Simulation summary

* Y2CI2 in No. 166: r2SCAN+rVV10 electron density-of-states effective mass 2.07 m0, effective electron mass m_n* in the direction of lowest mass 0.37 m0, largest principal value of the conduction-band effective mass tensor 6.54 m0, CB to CB+1 separation ΔE at the CBM k-point 3.21 eV, hole density-of-states effective mass 1.53 m0, minimum eigenvalue of the hole effective-mass tensor 0.53 m0
* LuInS2 in R-3m: r²SCAN electron density-of-states effective mass 1.85 m0, effective electron mass m_n* in the direction of lowest mass 0.68 m0, largest principal value of the conduction-band effective mass tensor 0.95 m0, CB to CB+1 separation ΔE at the CBM k-point 0.63 eV, hole density-of-states effective mass 0.40 m0, minimum eigenvalue of the hole effective-mass tensor 0.16 m0
* KAgY2S4 in No. 166: r²SCAN electron density-of-states effective mass 2.129 m0, effective electron mass m_n* in the direction of lowest mass 0.667 m0, largest principal value of the conduction-band effective mass tensor 1.948 m0, CB to CB+1 separation ΔE at the CBM k-point 0.30 eV, hole density-of-states effective mass 3.397 m0, minimum eigenvalue of the hole effective-mass tensor 1.33 m0
* Sb2(AsO4)(PO4) in No. 11: r²SCAN electron density-of-states effective mass 3.67 m0, effective electron mass m_n* in the direction of lowest mass 0.64 m0, largest principal value of the conduction-band effective mass tensor 2.72 m0, CB to CB+1 separation ΔE at the CBM k-point 0.04 eV, hole density-of-states effective mass 2.36 m0, minimum eigenvalue of the hole effective-mass tensor 0.49 m0
* AgAuCl4 in No. 82: r²SCAN electron density-of-states effective mass 7.22 m0, effective electron mass m_n* in the direction of lowest mass 1.79 m0, CB to CB+1 separation ΔE at the CBM k-point 4.39 eV, hole density-of-states effective mass 6.64 m0, minimum eigenvalue of the hole effective-mass tensor 1.55 m0, highest hole effective mass in any crystal direction 2.08 m0
* CaIn2P2 in No. 194: r2SCAN+rVV10 electron density-of-states effective mass 0.61 m0, effective electron mass m_n* in the direction of lowest mass 0.24 m0, largest principal value of the conduction-band effective mass tensor 0.35 m0, CB to CB+1 separation ΔE at the CBM k-point 0.27 eV, hole density-of-states effective mass 0.39 m0, minimum eigenvalue of the hole effective-mass tensor 0.09 m0
* GaAsCl in No. 164: r2SCAN+rVV10 electron density-of-states effective mass 0.48 m0, effective electron mass m_n* in the direction of lowest mass 0.11 m0, CB to CB+1 separation ΔE at the CBM k-point 1.01 eV, hole density-of-states effective mass 1.61 m0, minimum eigenvalue of the hole effective-mass tensor 0.43 m0, highest hole effective mass in any crystal direction 14.96 m0
* CuGeBO4 in No. 82: r²SCAN electron density-of-states effective mass 0.43 m0, effective electron mass m_n* in the direction of lowest mass 0.43 m0, largest principal value of the conduction-band effective mass tensor 0.45 m0, CB to CB+1 separation ΔE at the CBM k-point 3.99 eV, hole density-of-states effective mass 18.80 m0, minimum eigenvalue of the hole effective-mass tensor 10.53 m0
* RbI2Cl in R3m: r2SCAN+rVV10 electron density-of-states effective mass 1.99 m0, effective electron mass m_n* in the direction of lowest mass 0.45 m0, largest principal value of the conduction-band effective mass tensor 2.60 m0, CB to CB+1 separation ΔE at the CBM k-point 3.43 eV, hole density-of-states effective mass 3.60 m0, minimum eigenvalue of the hole effective-mass tensor 0.90 m0
* ordered Cs0.5Rb0.5PbBr3 in No. 6: r2SCAN+rVV10 electron density-of-states effective mass 0.51 m0, effective electron mass m_n* in the direction of lowest mass 0.10 m0, largest principal value of the conduction-band effective mass tensor 1.28 m0, CB to CB+1 separation ΔE at the CBM k-point 0.29 eV, hole density-of-states effective mass 0.31 m0, minimum eigenvalue of the hole effective-mass tensor 0.23 m0
* LiAgPdCl6 in P312: r²SCAN electron density-of-states effective mass 1.448 m0, effective electron mass m_n* in the direction of lowest mass 0.976 m0, largest principal value of the conduction-band effective mass tensor 1.007 m0, CB to CB+1 separation ΔE at the CBM k-point 0.34 eV, hole density-of-states effective mass 1.502 m0, minimum eigenvalue of the hole effective-mass tensor 0.929 m0
* Na3VSe4 in No. 217: r²SCAN electron density-of-states effective mass 1.704 m0, effective electron mass m_n* in the direction of lowest mass 1.09 m0, largest principal value of the conduction-band effective mass tensor 1.09 m0, CB to CB+1 separation ΔE at the CBM k-point 0.00 eV, hole density-of-states effective mass 1.643 m0, minimum eigenvalue of the hole effective-mass tensor 0.747 m0
* Ga4P4Se3S13 in P1: r2SCAN+rVV10 electron density-of-states effective mass 1.30 m0, effective electron mass m_n* in the direction of lowest mass 0.75 m0, largest principal value of the conduction-band effective mass tensor 3.89 m0, CB to CB+1 separation ΔE at the CBM k-point 0.42 eV, hole density-of-states effective mass 2.43 m0, minimum eigenvalue of the hole effective-mass tensor 0.88 m0
* Rb4TiO4 in No. 82: r²SCAN electron density-of-states effective mass 0.64 m0, effective electron mass m_n* in the direction of lowest mass 0.59 m0, largest principal value of the conduction-band effective mass tensor 0.76 m0, CB to CB+1 separation ΔE at the CBM k-point 2.96 eV, hole density-of-states effective mass 21.44 m0, minimum eigenvalue of the hole effective-mass tensor 16.52 m0
* CsAu3Te2 in P-3m1: r2SCAN+rVV10 electron density-of-states effective mass 0.61 m0, effective electron mass m_n* in the direction of lowest mass 0.22 m0, largest principal value of the conduction-band effective mass tensor 0.32 m0, CB to CB+1 separation ΔE at the CBM k-point 1.04 eV, hole density-of-states effective mass 4.32 m0, minimum eigenvalue of the hole effective-mass tensor 0.85 m0
* KLaSiS4 in No. 4: r2SCAN+rVV10 electron density-of-states effective mass 2.20 m0, effective electron mass m_n* in the direction of lowest mass 1.10 m0, largest principal value of the conduction-band effective mass tensor 3.53 m0, CB to CB+1 separation ΔE at the CBM k-point 0.52 eV, hole density-of-states effective mass 3.15 m0, minimum eigenvalue of the hole effective-mass tensor 0.31 m0